Calculated properties

low-density a-InGaZnO4 (ρ = 5.53 g/cm³), In atom (bonded to 5 O; 3.81 Å from the defect) at an O vacancy with one H 4.3 Å away (charge +1; as H on metal; the missing O was bonded to 3 Ga and 1 Zn; the metals nearest to the vacant site are Ga at 2.1 Å, Zn at 2.2 Å, Ga at 2.4 Å, Ga at 2.5 Å and Ga at 3.1 Å)
functional: LAK on r2SCAN geometries
remark: such values missed their lab check, which had only other elements; a learned potential made the glass; the structure isn't a minimum in HSE06
quadrupole coupling C_Q of ¹¹⁵In: 116 MHz

4H-SiC, Ta substituting for Si, 4H polytype, charge -1, spin 1, on the quasi-cubic site of Si, about C3v symmetry, nucleus: Si with 4 C at 1.83 to 1.90 Å, 3.14 Å from the atom with the most spin, mean of 6 alike
functional: r2SCAN on HSE06 geometries
net spin on the atom (in its Voronoi cell): 0.023 electrons

adsorbate-free Rh(111), reaction CCTBA → CO* + C11H10Co2O5* (dissociative adsorption), 0.99 nm² supercell
functional: rev-vdW-DF2//r2SCAN+rVV10
remark: not checked against measurements; its electronic state is in doubt; r2SCAN+rVV10's magnetism here may be an artefact
adsorption energy before reaction (negative if bound): -4.13 eV
reaction energy (from the separated reactants to the product, at the best site found): -3.46 eV

aqueous Si-N bond scission in Si(OSiH3)(NH2)2-NHSiH3, a silicon oxynitride cluster, by HF in the presence of H3PO4, associative route in 1 M pre-associated etchant with 3 extra explicit solvent waters, an alternative to the lowest-lying route located
functional: ωB97M-V/SMD//B3LYP-D4
remark: this method missed its lab check; ωB97M-V's Si-N barriers are far below those from measured etch rates
Gibbs energy barrier at 25 °C (largest rise from the reactants or any minimum reached first): 44.4 kJ/mol

tetragonal ordered Ga0.5Al0.5Sb (P-4m2), As substituting for Ga, ordered phase of the alloy
functional: r2SCAN+rVV10
Bader charge of the As atom (defect charge +2): -0.33 e
Bader charge of the As atom (defect charge +1): -0.23 e
Bader charge of the As atom (defect charge 0): -0.13 e

aqueous [TiF(OH)(H2O)4]²⁺ + e⁻ = [TiF(OH)(H2O)4]⁺
functional: ωB97M-V/SMD//B3LYP-D4 with no outer waters and a literature proton hydration energy
remark: this method missed its lab check; the method's mean absolute error on like measurements is 0.49 V
standard reduction potential vs SHE: 0.69 V

amorphous In-Ga-Zn-O (In:Ga:Zn = 3:1:2), Zn atom (neighbours O at 1.95, 1.96 and 1.96 Å; nearest metal Ga at 2.89 Å; 1.72 Å from the defect) at an O vacancy with one H 3.6 Å away (charge 0; as H on metal; the missing O was bonded to 3 In and 1 Ga; the metals nearest to the vacant site are Zn at 1.7 Å, Ga at 1.8 Å, In at 2.5 Å, Zn at 2.9 Å and Zn at 3.5 Å)
functional: LAK on r2SCAN geometries
remark: not checked against measurements; a learned potential made the glass; the isotropic part lacks core polarization; this form is never the stable one in HSE06
isotropic ⁶⁷Zn hyperfine coupling: 152 MHz
principal ⁶⁷Zn hyperfine value (smallest in size): 143 MHz
principal ⁶⁷Zn hyperfine value (middle in size): 144 MHz
principal ⁶⁷Zn hyperfine value (largest in size): 170 MHz

surface reaction AlH(CH3)2(ads) → Al(CH3)2(ads) + H(ads) on Al/Sc-terminated Al3Sc(111) initially covered with 8.6 Cl adatoms per nm², supercell area of 1.16 nm²
functional: RPBE//rev-vdW-DF2
remark: the layer rearranges into a higher form than its reference, and a lower one may exist; the saddle has no imaginary mode on a rigid slab; the top lies below the separated reactants or products
reverse activation barrier from the separately adsorbed products: 0.73 eV

bare GaN(10-10), surface Ga atom (bonded to 3 N, and to O of the adsorbate; 0.1 Å below the adsorbate-free surface's top heavy atom) beside intact adsorbed hexafluoroacetylacetone (enol), coverage 1.01 per nm²
functional: r2SCAN ΔSCF on r2SCAN+rVV10 geometries
remark: its lab check passed, but had no case like this; its calibration, in a metal, may not carry over; at best metastable, as a reacted form is lower
core-level Ga 2p3/2 binding energy (from the vacuum level of the adsorbate-free surface, calibrated to one measured line): 1122.01 eV

hexagonal TaSi2 (P6222), Fe substituting for Ta, element-rich limits at μi = μi(pure element) or where a vacancy formation energy reaches zero, other compounds neglected
functional: RPBE on r2SCAN geometries
remark: not checked against measurements
solution energy (Ta-rich, Fe from bulk Fe): 1.68 eV
solution energy (Si-rich, Fe from bulk Fe): 0.35 eV

Si-O bond breaking in the organosilicate low-k cluster Si(CH3)(OH)2-OSi(OH)3 by HO2⁻ in aqueous solution, the O-O bond of HO2⁻ staying intact, associative pathway, 3 additional explicit waters, etchant concentration 1 mol/L
functional: PBE0-D3(BJ)/SMD//B3LYP-D4
remark: this method missed its lab check
Gibbs energy barrier at 25 °C (largest rise from the reactants or any minimum reached first): 75.8 kJ/mol
log10 of the Eyring rate per bond in s⁻¹ (25 °C, 1 mol/L of etchant): -0.5

single Br atom on free-standing h-BN (monolayer), four-atom vacancy of one N and its three neighbours, 6 rim–H terminations, at its landing spot on the sheet
functional: r2SCAN+rVV10
net spin moment: 1 μB

amorphous In-Ga-Zn-O (In:Ga:Zn = 1:1:4), metal with a share of the trapped electrons at an O vacancy holding one H (charge -1; with two electrons trapped on metals)
functional: HSE06 on r2SCAN geometries
remark: such values missed their lab check, which had only other elements; a learned potential made the glass; most sites may ionize in a larger cell; some sites include a lasting rearrangement of the glass; most sites are probably less stable than at charge +1
size of the quadrupole coupling C_Q of ¹¹⁵In (mean over 15 sites where that is In): 269 MHz
size of the quadrupole coupling C_Q of ¹¹⁵In (lowest of 15 sites where that is In): 138 MHz
size of the quadrupole coupling C_Q of ¹¹⁵In (highest of 15 sites where that is In): 479 MHz
scatter (1σ) of the size of the quadrupole coupling C_Q of ¹¹⁵In (over 15 sites where that is In): 93 MHz
size of the quadrupole coupling C_Q of ¹¹⁵In (mean over the 5 sites where it's bonded to 3 O): 272 MHz
size of the quadrupole coupling C_Q of ¹¹⁵In (mean over the 7 sites where it's bonded to 4 O): 236 MHz

amorphous In-Zn oxide (In:Zn = 5:1), O atom (bonded to 4 In; 2.39 Å from the defect) at an O vacancy with one H 4.1 Å away (charge +1; as H on metal; the missing O was bonded to 4 In; the metals nearest to the vacant site are In at 2.2 Å, In at 2.3 Å, In at 2.5 Å, In at 2.7 Å and Zn at 2.9 Å)
functional: r2SCAN
remark: not checked against measurements; a learned potential made the glass; without the cell's charged background, about 0.2 eV higher per unit of positive charge; with the core hole its sign may differ
initial-state O 1s binding-energy shift (relative to its element's mean in the defect-free film): 0.31 eV
initial-state O 1s binding-energy shift (relative to the same atom without the defect): -0.32 eV

gaseous TeHI, name: hydridoiodotellurium
functional: binary-encounter-Bethe (BEB) theory on G0W0 levels//ωB97X-D3(BJ)
remark: not checked against measurements
electron-impact ionization rate coefficient (Maxwellian electrons, kT = 2 eV): 9e-16 m³/s
electron-impact ionization rate coefficient (Maxwellian electrons, kT = 3 eV): 5.6e-15 m³/s
electron-impact ionization rate coefficient (Maxwellian electrons, kT = 5 eV): 2.8e-14 m³/s
electron-impact ionization rate coefficient (Maxwellian electrons, kT = 10 eV): 1.1e-13 m³/s

HfO2 (Pca21), Mg on Hf's site next to a vacancy of O, charge -1, spin 1/2, on the O site with 3 Hf at a mean 2.10 Å, about C1 symmetry, nucleus: Hf with 6 O at 2.02 to 2.20 Å, with the most spin
functional: HSE06
remark: hardly checked against measurements for such a metal; the electron may be partly the host's own; the orbital term is left out, and may be large; the isotropic part lacks core polarization
isotropic ¹⁷⁷Hf hyperfine coupling a: 166 MHz
axial ¹⁷⁷Hf hyperfine coupling b (A∥ = a + 2b): 9.75 MHz

monoclinic ZrO2, La substituting for Zr paired with Cl substituting for O, charge +1, spin 1/2, on the O site with 3 Zr at a mean 2.09 Å, about C1 symmetry, nucleus: O with 3 Zr at 2.03 to 2.18 Å, 2.65 Å from the atom with the most spin
functional: HSE06
remark: this charge is never the stable one
isotropic ¹⁷O hyperfine coupling a: -8.11 MHz
axial ¹⁷O hyperfine coupling b (A∥ = a + 2b): -7.58 MHz
quadrupole coupling eQVzz/h of ¹⁷O: -0.80 MHz
field-gradient asymmetry η: 0.55
net spin on the atom (in its Voronoi cell): 0.042 electrons
net s spin on the atom (in its PAW sphere): 0.001 electrons

perovskite cell of 8 BaTiO3 units with co-substitution of 1 Ti by Y and 1 O by F, lowest-energy configuration found, zero stress, space group P1, pseudocubic axes a ≤ b ≤ c, single-domain response at 0 K and constant strain
functional: PBEsol
remark: the same calculation in r2SCAN+rVV10 missed its lab check; the cell is polar, so this may be a frozen ferroelectric's response
lowest principal static permittivity: 25.3

first intermediate in the aqueous cleavage of the Hf-O bond of Hf(OH)3-OHf(OH)3 (a cluster model of HfO2) by H2O2 (keeping its O-O bond), 3 further explicit waters, etchant at 1 mol/L, a path on which the metal first binds the new group; at this point: with the bond whole and a new group other than water on the metal
functional: ωB97M-V/SMD//B3LYP-D4
Hf-O Wiberg bond order (bond to the leaving group): 0.43

SrTiO3 in non-crystalline form, reaction Sr-O + H2 → Sr-H + H-O of one molecule with one Sr-O bond, at a representative 2.36 Å Sr–O bond, with the attacked Sr coordinated by 8 O, and the leaving O by 1 Ti and 3 Sr at 102°, 110° and 118° to that bond
functional: transition-state theory on r2SCAN+rVV10
remark: not checked against measurements; a learned potential made the glass; other bonds change too; the search is unsure in glasses with a metal; reducing the cations instead may be far more favourable; the attacked bond doesn't fully break; no tunnelling or back reaction
log10 of the rate per bond in s⁻¹ (in equilibrium with the gas at 1 bar, 400 °C): -7.2
log10 of the rate per bond in s⁻¹ (in equilibrium with the gas at 1 bar, 900 °C): -1.3

amorphous In-Ga-Zn-O (In:Ga:Zn = 3:2:1), O atom (bonded to 2 In and 1 Ga; 3.12 Å from the defect) at an O vacancy holding one H (charge -1; as H on metal; the missing O was bonded to 2 In and 2 Ga; nearest metals Ga at 1.6 Å, Ga at 1.7 Å, In at 2.5 Å, In at 2.9 Å and In at 3.5 Å)
functional: LAK on r2SCAN geometries
remark: such values missed their lab check; a learned potential made the glass; metals trap two of the electrons, and in HSE06 such forms are almost never as stable as charge +1; includes a lasting rearrangement of the glass
quadrupole coupling C_Q of ¹⁷O: 4.86 MHz

β-Si3N4(0001) with 6.0 NH2 and 6.0 NH per nm², etch step (*N)2ZrF2 + HF(g) → (*N)ZrF3 + *NH (HF breaking the Zr-N back bond; once the site has reacted with 1 HF; Zr in place of the reacting Si atom; the site also has a dative bond to *NH; the site also has a dative bond to *NH2), 1.50 nm² cell
functional: r2SCAN+rVV10
remark: this method missed its lab check on barriers; a higher saddle may lie on the way; the saddle covers only a later part of the step; the saddle may be that of another motion
activation barrier (from the start of the path): 0.44 eV
transition-state energy (relative to the separated reactants): -0.62 eV
overall barrier (largest rise from any state to a later one): 0.44 eV

rutile SnO2 (P42/mnm), vacancy on the O sublattice, total magnetization (μB): 1 for q = +1, 0 for q = 0
functional: HISS
mass-weighted displacement ΔQ between the charge states (+1/0): 3.47 amu^½ Å
largest displacement of an atom between the charge states (+1/0): 0.17 Å

reactant complex (RC) of the oxidative addition RhH(CO)3(g) + CH3CH2I(g) → RhH(C2H5)I(CO)3(g), 2S+1 = 1
functional: ωB97X-D3(BJ)
entropy at 298 K and 1 bar relative to the separated reactants: -158.4 J/(mol K)
total Hirshfeld charge on the first reactant's atoms: -0.16 e